gaseous Mg(NHMe)2, name: bis(methylamido)magnesium by binary-encounter-Bethe (BEB) theory on Hartree-Fock orbitals with an ωB97M-V threshold (remark: not checked against measurements) -> total electron ionization (EI) cross-section maximum 14.1 Å², electron energy E$_{max}$ at peak ionization cross section 70 eV